Computed values

Crystal & Symmetry & Functional & Remark & Result \\
\hline
Sb$_{4}$AlNAs$_{4}$ & #82 & HSE06 & - & formation enthalpy 0.23 eV/atom \\
Cs3Li3As2 & R-3m & LDA & - & calculated electronic band gap 1.18 eV \\
V$_{3}$TiRh$_{2}$ & #99 & MS-B86bl & - & cell volume per atom 13.9 Å³ per atom \\
Y2CoPtB & P4/mmm & r2SCAN & without LO-TO splitting & ω$_{max}$(Γ) 758 cm^-1 \\